First-principles data

crystal	system	theory	remark	result
amorphous In-Ga-Zn oxide (In:Ga:Zn = 1:3:6)	Ga atom (neighbours O at 1.83, 1.85 and 1.88 Å; H at 1.66 Å; nearest metal Zn at 3.06 Å; 1.66 Å from the defect) at an O vacancy holding one H (charge +1; as H on metal; the missing O was bonded to 1 In, 2 Ga and 1 Zn; nearest metals Ga at 1.8 Å, Zn at 1.9 Å, In at 2.6 Å, Ga at 2.9 Å and Ga at 3.3 Å)	r2SCAN ΔSCF	not checked against measurements; a learned potential made the glass; includes a lasting rearrangement of the glass; without the cell's charged background, about 0.2 eV higher per unit of positive charge	Ga 2p core-level shift (CLS) from the mean Ga binding energy in the pristine film 0.39 eV
Al2O3 on (110)-oriented In0.5Ga0.5As	Ga atom (bonded to 3 As at 2.43 to 2.46 Å; 0.0 Å from the defect's centre; 1.3 Å into the In0.5Ga0.5As from the interface) at a Ga dangling bond (backed by three As) (charge +1; 1.3 Å into the In0.5Ga0.5As from the interface) in a stack	HSE06 ΔSCF	atoms' shifts narrowly missed their lab check; one small model of the interface; the alloy is an ordered stand-in	Ga 2p XPS chemical shift relative to the average binding energy inside defect-free In0.5Ga0.5As 0.73 eV
Al2O3 on (0001)-oriented GaN	Ga atom (bonded to 4 N at 1.95 to 1.97 Å; 3.7 Å from the defect's centre; 1.6 Å into the GaN from the interface at the N face (000-1) of GaN) at interstitial H (charge +1; 2.3 Å into the GaN from the interface at the N face (000-1) of GaN) in a stack	HSE06 ΔSCF	atoms' shifts narrowly missed their lab check; one small model of the interface; the glass has partly ordered	Ga 2p XPS chemical shift relative to the average binding energy inside defect-free GaN 0.62 eV
bixbyite indium oxide	V_O–Ga_In complex, charge +2, on the In site with 6 O at 2.13 to 2.23 Å, atom: Ga with 5 O at 1.88 to 2.09 Å, part of the defect	HSE06 ΔSCF on r2SCAN geometries	such values missed their lab check, which had only other elements	ΔE_B(Ga 2p) relative to Ga_In (q = 0) 0.81 eV
amorphous Ga-Zn-O with Ga:Zn = 2:1	Ga atom (with a share of the trapped electrons; neighbours O at 1.94, 1.95 and 2.05 Å; nearest metal Zn at 2.42 Å; 4.25 Å from the defect) at interstitial H (charge -1; as a hydroxyl; nearest metals Zn at 2.6 Å, Zn at 2.6 Å, Zn at 2.6 Å, Zn at 2.7 Å and Zn at 2.7 Å)	HSE06 ΔSCF on r2SCAN geometries	not checked against measurements; a learned potential made the glass; metals trap two of the electrons, and in HSE06 such forms are almost never as stable as charge +1; includes a lasting rearrangement of the glass; without the cell's charged background, about 0.2 eV higher per unit of positive charge	Ga 2p core-level shift (CLS) from the mean Ga binding energy in the pristine film -0.56 eV
monoclinic gallium oxide	As_O, charge +1, on the O site with 3 Ga at 1.84 to 1.94 Å, atom: Ga with 3 O at 1.85 to 1.90 Å and 1 As at 2.29 Å, 2.3 Å from the defect	PBEsol ΔSCF on r2SCAN geometries	such values missed their lab check, which had only other elements	Ga 2p core-level shift relative to the same site in the perfect crystal 0.34 eV; Ga 2p BE shift referenced to the mean over Ga sites in the pristine host 0.28 eV
amorphous In-Ga-O with In:Ga = 1:1	Ga atom (neighbours O at 1.85, 1.90, 1.95 and 2.02 Å; H at 1.68 Å; nearest metal In at 3.11 Å; 1.68 Å from the defect) at an O vacancy holding one H (charge +1; as H on metal; the missing O was bonded to 1 In and 3 Ga; nearest metals Ga at 1.8 Å, In at 2.0 Å, Ga at 2.5 Å, Ga at 2.7 Å and Ga at 3.0 Å)	HSE06 ΔSCF on r2SCAN geometries	not checked against measurements; a learned potential made the glass; without the cell's charged background, about 0.2 eV higher per unit of positive charge	Ga 2p core-level shift (CLS) from the mean Ga binding energy in the pristine film 0.19 eV
InGaZnO4 (amorphous, low density, 5.24 g/cm³)	Ga atom (neighbours O at 1.84, 1.86 and 1.96 Å; H at 1.58 Å; nearest metal In at 2.80 Å; 1.58 Å from the defect) at an O vacancy holding two H (charge 0; as two H on metals; the missing O was bonded to 2 In and 1 Ga; nearest metals Ga at 1.8 Å, In at 2.3 Å, In at 2.4 Å, Ga at 3.2 Å and Ga at 3.4 Å)	HSE06 ΔSCF on r2SCAN geometries	not checked against measurements; a learned potential made the glass	Ga 2p core-level shift (CLS) from the mean Ga binding energy in the pristine film -0.10 eV
amorphous In-Ga-Zn oxide (In:Ga:Zn = 2:1:1)	Ga atom (neighbours O at 1.82, 1.83, 1.85 and 1.98 Å; nearest metal In at 3.09 Å; 2.33 Å from the defect) at interstitial H (charge +1; as a hydroxyl; nearest metals Ga at 2.3 Å, Zn at 2.5 Å, In at 2.7 Å, Ga at 2.7 Å and Zn at 2.8 Å)	LAK ΔSCF on r2SCAN geometries	not checked against measurements; a learned potential made the glass; without the cell's charged background, about 0.2 eV higher per unit of positive charge	Ga 2p core-level shift (CLS) from the mean Ga binding energy in the pristine film 0.35 eV
coherently strained In0.5Ga0.5As on InP(001)	Ga atom (bonded to 4 As at 2.48 Å; 2.2 Å into the In0.5Ga0.5As from the interface) in a stack	PBEsol ΔSCF on HSE06 geometries	atoms' shifts narrowly missed their lab check; one small model of the interface; the alloy is an ordered stand-in	Ga 2p core-electron binding energy shift (ΔCEBE), with the In0.5Ga0.5As interior average set to zero 0.01 eV; initial-state (IS) term of the Ga 2p core-level shift (CLS) with the mean line inside the In0.5Ga0.5As set to zero 0.00 eV; Ga 2p final-state shift vs. the mean BE inside the In0.5Ga0.5As layer 0.01 eV
amorphous oxide with a metal composition of In:Ga:Zn = 2:3:1	metal with a share of the trapped electrons at an O vacancy holding one H (charge -1; with two electrons trapped on metals)	HSE06 ΔSCF on r2SCAN geometries	not checked against measurements; a learned potential made the glass; without the cell's charged background, about 0.2 eV higher per unit of positive charge; most sites may ionize in a larger cell; most sites are probably less stable than at charge +1	average Ga 2p binding energy shift for 5 sites occupied by Ga, with respect to the Ga average in the defect-free film -0.88 eV; minimum Ga 2p core-level binding-energy shift over 5 Ga sites (relative to the Ga mean in the defect-free film) -1.07 eV; XPS binding-energy shift of Ga 2p from the gallium average in the defect-free film (highest value among 5 sites where the probed atom is Ga) -0.57 eV
amorphous oxide with a metal composition of In:Ga:Zn = 1:4:1	Ga atom (neighbours O at 1.84, 1.85 and 1.87 Å; H at 1.55 Å; nearest metal Zn at 2.94 Å; 1.55 Å from the defect) at interstitial H (charge -1; as H on metal; nearest metals Ga at 1.5 Å, Zn at 1.7 Å, Ga at 2.9 Å, Ga at 3.3 Å and Ga at 3.4 Å)	r2SCAN ΔSCF	not checked against measurements; a learned potential made the glass; usually not the lowest form at this charge; without the cell's charged background, about 0.2 eV higher per unit of positive charge	Ga 2p core-level shift (CLS) from the mean Ga binding energy in the pristine film -0.21 eV
amorphous In-Ga-O with In:Ga = 1:2	Ga atom (with a share of the trapped electrons; neighbours O at 1.87, 1.89 and 1.93 Å; nearest metal In at 2.69 Å; 4.56 Å from the defect) at interstitial H (charge -1; as a hydroxyl; nearest metals Ga at 2.5 Å, In at 2.6 Å, Ga at 2.6 Å, In at 2.8 Å and Ga at 2.9 Å)	LAK ΔSCF on r2SCAN geometries	not checked against measurements; a learned potential made the glass; metals trap two of the electrons, and in HSE06 such forms are almost never as stable as charge +1; includes a lasting rearrangement of the glass; without the cell's charged background, about 0.2 eV higher per unit of positive charge	Ga 2p core-level shift (CLS) from the mean Ga binding energy in the pristine film -0.30 eV
amorphous Al2O3 film on amorphous InGaZn4O7	Ga atom (bonded to 5 O at 1.79 to 2.21 Å; 1.0 Å into the amorphous InGaZn4O7 from the interface) in a stack	HSE06 ΔSCF	atoms' shifts narrowly missed their lab check; one small model of the interface	Ga 2p XPS peak shift towards higher binding energy from the average position inside the amorphous InGaZn4O7 -0.20 eV
amorphous In-Ga oxide (In:Ga = 3:1)	Ga atom (neighbours O at 1.84, 1.95, 1.96 and 1.98 Å; H at 1.76 Å; nearest metal In at 2.95 Å; 1.76 Å from the defect) at an O vacancy holding one H (charge +1; as H on metal; the missing O was bonded to 1 In and 2 Ga; nearest metals Ga at 2.1 Å, In at 2.3 Å, Ga at 2.7 Å, Ga at 3.3 Å and In at 3.5 Å)	HSE06 ΔSCF on r2SCAN geometries	not checked against measurements; a learned potential made the glass; without the cell's charged background, about 0.2 eV higher per unit of positive charge	Ga 2p core-level shift (CLS) from the mean Ga binding energy in the pristine film 0.29 eV
amorphous Ga-Zn-O with Ga:Zn = 5:1	Ga atom (neighbours O at 1.84, 1.84 and 1.88 Å; H at 1.55 Å; nearest metal Zn at 3.01 Å; 1.55 Å from the defect) at an O vacancy holding one H (charge -1; as H on metal; the missing O was bonded to 2 Ga and 2 Zn; nearest metals Ga at 1.4 Å, Ga at 1.7 Å, Ga at 2.1 Å, Ga at 3.0 Å and Ga at 3.6 Å)	r2SCAN ΔSCF	not checked against measurements; a learned potential made the glass; metals trap two of the electrons, and in HSE06 such forms are almost never as stable as charge +1; without the cell's charged background, about 0.2 eV higher per unit of positive charge	Ga 2p core-level shift (CLS) from the mean Ga binding energy in the pristine film -0.33 eV
amorphous oxide with a metal composition of In:Ga:Zn = 4:2:3	metal with a share of the trapped electrons at an O vacancy (charge 0)	r2SCAN ΔSCF	not checked against measurements; a learned potential made the glass; some sites may ionize in a larger cell	average Ga 2p binding energy shift for 9 sites occupied by Ga, with respect to the Ga average in the defect-free film -0.30 eV; minimum Ga 2p core-level binding-energy shift over 9 Ga sites (relative to the Ga mean in the defect-free film) -0.57 eV; XPS binding-energy shift of Ga 2p from the gallium average in the defect-free film (highest value among 9 sites where the probed atom is Ga) -0.05 eV; Ga 2p binding energy shift scatter (1σ, 9 sites where the selected atom is Ga) 0.20 eV
amorphous SiO2 film on amorphous InGaZnO4	Ga atom (bonded to 4 O at 1.85 to 1.87 Å; 5.2 Å into the amorphous InGaZnO4 from the interface) in a stack	r2SCAN ΔSCF on HSE06 geometries	atoms' shifts narrowly missed their lab check; one small model of the interface	Ga 2p XPS peak shift towards higher binding energy from the average position inside the amorphous InGaZnO4 0.18 eV
wurtzite gallium nitride	V_N–P_N complex, charge -1, atom: Ga with 2 N at 1.99 Å, 1 P at 2.29 Å and 1 Ga at 2.49 Å, 1.7 Å from the defect	PBEsol ΔSCF on r2SCAN geometries	such values missed their lab check, which had only other elements	change in gallium 2p binding energy from its perfect-crystal value -0.89 eV
amorphous oxide with a metal composition of In:Ga:Zn = 3:1:2	Ga atom (neighbours O at 1.85, 1.91, 1.96, 1.98 and 2.00 Å; nearest metal Zn at 2.95 Å; 2.64 Å from the defect) at interstitial H (charge +1; as a hydroxyl; nearest metals Zn at 2.4 Å, In at 2.5 Å, Ga at 2.6 Å, Ga at 2.9 Å and In at 2.9 Å)	HSE06 ΔSCF on r2SCAN geometries	not checked against measurements; a learned potential made the glass; includes a lasting rearrangement of the glass; without the cell's charged background, about 0.2 eV higher per unit of positive charge	Ga 2p core-level shift (CLS) from the mean Ga binding energy in the pristine film -0.50 eV
amorphous Ga-Zn oxide (Ga:Zn = 1:2)	Ga atom (neighbours O at 1.82, 1.84, 1.87 and 1.88 Å; nearest metal Zn at 2.85 Å), defect-free, quenched sample 2	r2SCAN ΔSCF	not checked against measurements; a learned potential made the glass	Ga 2p core-level shift (CLS) from the mean Ga binding energy in the pristine film -0.37 eV
amorphous Al2O3 on amorphous InGa3Zn2O8	Ga atom (bonded to 4 O at 1.86 to 1.93 Å; 2.0 Å from the defect's centre; 0.9 Å into the amorphous Al2O3 from the interface) at an O vacancy with added 2 H (charge +2; 0.9 Å into the amorphous InGa3Zn2O8 from the interface) in a stack	r2SCAN ΔSCF on HSE06 geometries	atoms' shifts narrowly missed their lab check; one small model of the interface; includes a wider rearrangement of the stack; includes this model's interface dipole	Ga 2p chemical shift from the average binding energy in the bulk-like region of the amorphous InGa3Zn2O8 in the absence of the defect 0.68 eV
amorphous In-Ga-Zn oxide (In:Ga:Zn = 1:3:2)	metal with a share of the trapped electrons at interstitial H (charge -1; with two electrons trapped on metals)	LAK ΔSCF on r2SCAN geometries	not checked against measurements; a learned potential made the glass; without the cell's charged background, about 0.2 eV higher per unit of positive charge; some sites include a lasting rearrangement of the glass; most sites are probably less stable than at charge +1	average Ga 2p binding energy shift for 15 sites occupied by Ga, with respect to the Ga average in the defect-free film -0.49 eV; minimum Ga 2p core-level binding-energy shift over 15 Ga sites (relative to the Ga mean in the defect-free film) -0.99 eV; XPS binding-energy shift of Ga 2p from the gallium average in the defect-free film (highest value among 15 sites where the probed atom is Ga) 0.05 eV; average Zn 2p binding energy shift for 4 sites occupied by Zn, with respect to the Zn average in the defect-free film -0.04 eV; minimum Zn 2p core-level binding-energy shift over 4 Zn sites (relative to the Zn mean in the defect-free film) -0.47 eV; XPS binding-energy shift of Zn 2p from the zinc average in the defect-free film (highest value among 4 sites where the probed atom is Zn) 0.13 eV
amorphous Al2O3 film on amorphous InGaZnO4	Ga atom (bonded to 4 O at 1.83 to 1.89 Å; 2.6 Å from the defect's centre; 0.8 Å into the amorphous InGaZnO4 from the interface) at an O vacancy with added 2 H (charge +4; 1.8 Å into the amorphous InGaZnO4 from the interface) in a stack	r2SCAN ΔSCF on HSE06 geometries	atoms' shifts narrowly missed their lab check; one small model of the interface; includes a wider rearrangement of the stack; atoms move off their sites; the passivant doesn't stay bonded at the defect; the defect has rebonded away from its first site	E_B(Ga 2p, with defect) − E_B(Ga 2p, same atom without defect) 1.22 eV